We ran DFT-HSE06 on the vacancy-titanium pair (Vac$_{\mathrm{Hf}}$–Ti$_{\mathrm{Hf}}$) in HfO$_2$ (Pca2$_1$) (remark: Ti_Hf–v_Hf can rearrange into a lower defect) and found that its total magnetic moment in charge state -2 is 0 μ_B.